DFT results

Crystal, Symmetry, Functional, Average electron effective mass [m_0]
Na3POSe3, Cmc21, r²SCAN, 0.46
Ag2AuInBr6, R3, r2SCAN+rVV10, 0.28
orthorhombic TiHgCs₂S₄, Fddd, r2SCAN+rVV10, 9.90
monoclinic RuCo₂Ba₃O₉, Cm, r2SCAN+U, 33.00